Computed values

1. rhombohedral CsBiSTe (R3m, #160): vdW-DF3-opt2 average volume per atom 35 A^3/atom
2. monoclinic HfV₂PtS₈ (C2/m, #12): PBEsol average volume per atom 19 A^3/atom
3. monoclinic Sn₂TiSe₆ (C2/m, #12): HSE06+D3(BJ) average volume per atom 24 A^3/atom
4. tetragonal ZrAuAg₂ (I4/mmm, #139): PET-OMat-S (machine-learned potential) average volume per atom 19 A^3/atom